Computed values

Crystal  Symmetry  System  Theory  Result
Sr2AuN  R3m  -  vdW-DF3-opt2  calculated lowest direct bandgap 0.723 eV
orthorhombic Ba<sub>2</sub>HgAsBi  Cmc2<sub>1</sub>  -  HSE12  calculated lowest direct bandgap 0.296 eV
trigonal HgGeS  P3m1  (11-20) face, 7.1 Å film  PBEsol  calculated lowest direct bandgap 1.069 eV
trigonal SrPb<sub>2</sub>Te<sub>3</sub> (strontium lead telluride)  P-3m1  (11-20) face, 11.5 Å film  HISS  calculated lowest direct bandgap 1.469 eV
monoclinic SrSbS<sub>2</sub>I  P2<sub>1</sub>/m  -  HSE06  calculated lowest direct bandgap 2.876 eV; m<sub>h</sub>* (harmonic average over directions) 0.713 mₑ
rhombohedral ZnCd<sub>4</sub>Se<sub>2</sub>Te<sub>3</sub>  R3m  (11-20) face, 8.8 Å film  HSE06  calculated lowest direct bandgap 2.217 eV
Ca2SF2  P-3m1  -  SG4  calculated lowest direct bandgap 3.673 eV
tetragonal Rb<sub>2</sub>Cs<sub>2</sub>OAt<sub>2</sub>  I4/mmm  (100) face, 14.2 Å film  HSE06  calculated lowest direct bandgap 1.714 eV
monoclinic GeSi<sub>5</sub>  P2<sub>1</sub>/m  -  PBEsol  calculated lowest direct bandgap 0.565 eV
zincblende ZnPo  -  -  HSE06  calculated lowest direct bandgap 0.415 eV
Cs3F2Cl  P-3m1  (10-10) surface, 15.2 Å film  HISS  calculated lowest direct bandgap 5.942 eV
Ba2PN3  P-1  (001) surface, 6.3 Å film  HSE06  calculated lowest direct bandgap 1.081 eV